hydroxylated (101) face of α-cristobalite (SiO2) bearing 4.9 Q³ silanols per nm², etch step (*O)3HfF + HF(g) → (*O)2HfF2···*OH (HF adding across the Hf-O back bond; Hf in place of the reacting Si atom), simulation box with 1.63 nm² in-plane area; RPBE//r2SCAN+rVV10 (remark: not checked against measurements); initial-state adsorption energy E_ad (negative for binding): -0.36 eV; reaction energy ΔE_r (product relative to isolated reactants): -0.40 eV; reaction energy ΔE at the best site identified (product minus isolated reactants): -0.91 eV
β-Si3N4(0001) surface with 6.0 NH2 and 6.0 NH groups per nm², etch step (*N)2(*NH)SiF + MeOH(g) → (*N)2SiF(OCH3)···*NH2 (MeOH adding across the Si-N back bond (to *NH)), periodic surface cell, 1.50 nm² in area; rev-vdW-DF2//r2SCAN+rVV10 (remark: not checked against measurements); binding energy of the reactant on the surface before reaction (negative if bound): -0.45 eV; ΔE from the separated reactants to the product: 0.65 eV
(2×1) Si(100) with H on every dimer atom, one each, etch step (*Si)2(*SiH)GeH + HCl(g) → (*Si)2GeHCl + *SiH2 (HCl breaking the Ge-Si dimer bond; Ge in place of the reacting Si atom), periodic surface cell, 1.18 nm² in area; RPBE//r2SCAN+rVV10 (remark: not checked against measurements); binding energy of the reactant on the surface before reaction (negative if bound): 0.08 eV; ΔE from the separated reactants to the product: -0.14 eV
clean Ge(001)-2×1 at an in-plane strain of +1.5%, reaction Si2H6(g) → SiH3* + SiH3* (dissociative adsorption; the two halves go to facing atoms of two dimer rows) at whichever two nearby dimer atoms give the lowest path (bare Ge and bare Ge), slab model with a 2.64 nm² lateral cell; HSE06-D3(BJ)//r2SCAN+rVV10 (remark: not checked against measurements); pre-reaction adsorption energy, negative when bound: -0.75 eV; ΔE_rxn from the separated reactants to the product, at the most favourable site found: -2.12 eV
bare wurtzite ZnO(10-10), ligand transfer O* + Hacnac → O-H* + acnac* (acnac = 4-iminopent-2-en-2-olate), which hands acnac to a top Zn atom (originally bonded to 3 O), 1.34 nm² cell; r2SCAN+rVV10 (remark: not checked against measurements); binding energy of the reactant on the surface before reaction (negative if bound): -1.87 eV; ΔE from the separated reactants to the product: -1.68 eV; reaction energy (from the separated reactants to the product, in the surface's lowest form found): -2.20 eV
Si0.5Ge0.5(100)-(2×1), with one F on each dimer atom, etch step (*Ge)2GeF2 + HF(g) → (*Ge)GeF3 + *GeH (HF breaking the Ge-Ge back bond; once the site has reacted with 1 F2), periodic surface cell, 1.22 nm² in area; ωB97M-V//r2SCAN+rVV10 (remark: not checked against measurements; one random arrangement of the alloy); binding energy of the reactant on the surface before reaction (negative if bound): -0.55 eV; ΔE from the separated reactants to the product: -0.07 eV
clean AlN (10-10) facet, reaction SiH4(g) → SiH3* + H* (dissociative adsorption; SiH3 goes to the N atom and H to the Al atom) at two bonded surface atoms (bare Al and bare N), slab model with a 1.23 nm² lateral cell; ωB97M-V//r2SCAN+rVV10 (remark: not checked against measurements); pre-reaction adsorption energy, negative when bound: -0.55 eV; ΔE_rxn from the separated reactants to the product: -2.61 eV
clean anatase TiO2(101), ligand transfer O* + Hacac → O-H* + acac*, which hands acac to a top Ti atom (originally bonded to 5 O), periodic surface cell, 1.55 nm² in area; RPBE//r2SCAN+rVV10 (remark: not checked against measurements); binding energy of the reactant on the surface before reaction (negative if bound): 0.07 eV; ΔE from the separated reactants to the product: -0.05 eV